Task: estimate the MACE-MPA-0 (machine-learned potential) result for NaMgBiI6 (P312).
Answer: ΔE_f -0.99 eV atom⁻¹